Simulation summary

B3 (zinc blende) Zn₀.₆₇Mg₀.₃₃O containing 8.33 at.% substitutional Na (cation-site basis) and 4.17% compensating V_O (O-site basis), σ = 0, single SQS configuration, Zn₂₈Mg₁₆Na₄O₄₆
functional: LDA
remark: not checked against measurements
lattice parameter a: 4.541 Å

conversion of adsorbed MoF₂ and adsorbed hydrogen into adsorbed MoF and adsorbed HF on Mo(321)
functional: harmonic transition-state theory on rev-vdW-DF2
remark: this method missed its lab check on barriers
log10(kf/s⁻¹) at 200 °C, per site at unit coverages: -6.3
log10(kf/s⁻¹) at 300 °C, per site at unit coverages: -2.8
log10(kf/s⁻¹) at 400 °C, per site at unit coverages: -0.3
log10 of the backward rate constant in site⁻¹ s⁻¹ at 300 °C and unit coverages: 9.1

heterobilayer of HfSSe over HfSe₂, stacked AbC BaC, with atomic planes Se, Hf, S from the bottom up in the upper layer, stacking listed bottom to top, anions in uppercase, layers strained to a common in-plane lattice constant
functional: rev-vdW-DF2
remark: not checked against measurements; sensitive to the choice of valence shells
E − E(AbC AcB): 2.27 meV per unit cell
van der Waals gap (distance between facing atomic planes): 3.117 Å

α-germanium, gallium substitutional paired with the fluorine interstitial, at the measured lattice, charge 0, atom: F with 1 Ge at 1.86 Å and 1 Ga at 1.93 Å, part of the defect
functional: PBEsol ΔSCF on r2SCAN geometries
remark: such values missed their lab check, which had only other elements; one k-point can split like atoms by about 0.3 eV
F 1s core-level binding energy shift relative to interstitial F in charge state -1: 3.04 eV

reaction Ti(N(CH3)2)2Cl2* → Ti(CH3NCH2)(N(CH3)2)Cl2* + H* on Si-terminated C54-TiSi2(111) precovered with 5.1 I per nm², lateral cell area: 1.36 nm²
functional: rev-vdW-DF2
remark: this method missed its lab check on clean surfaces' barriers; it binds differently on the clean surface
change in apparent activation energy relative to the clean surface, both measured from the gas phase: 1.12 eV

Ru(0001) (clean), band of the skeletal bend at CH bonded to two C and N (mixed with the skeletal bend at N bonded to two C and Ru; rock of CH3 bonded to C; the 3rd highest in wavenumber of 3 such; one mode per cell) at the reacting site after the step SiH3(NiPr2) → SiH3* + NiPr2*, A_cell = 1.0 nm²
functional: r2SCAN+rVV10
remark: such values missed their lab check in r2SCAN+rVV10; the product may have lower forms
ν̃_harm: 305 cm-1
vibrational wavenumber in the harmonic approximation with hydrogen exchanged for deuterium: 266 cm-1

nickel monoaluminide (#221), bismuth impurity atoms dissolved, element-rich limits at μi = μi(pure element) or where a vacancy formation energy reaches zero, other compounds neglected
functional: RPBE on r2SCAN geometries
remark: the same calculation in r2SCAN missed its lab check; this route is in doubt
equilibrium Ea for Al-vacancy-assisted diffusion from the ground-state site, Ni-rich: 2.09 eV
activation energy for Al-vacancy-mediated diffusion at equilibrium under Al-rich conditions, referenced to the most stable site: 3.13 eV

alpha-quartz silicon(IV) oxide (#154), aluminum incorporated on the silicon sublattice paired with gallium incorporated on the silicon sublattice, charge -1, spin 1/2, about C1 symmetry, nucleus: Si with 4 O at 1.58 to 1.62 Å, 3.91 Å from the atom with the most spin
functional: HSE
remark: the isotropic part lacks core polarization
smallest-magnitude principal value of the ²⁹Si hyperfine tensor: 0.52 MHz
²⁹Si A-tensor principal component of second-largest magnitude: 1.34 MHz
²⁹Si A-tensor eigenvalue of greatest magnitude: 1.62 MHz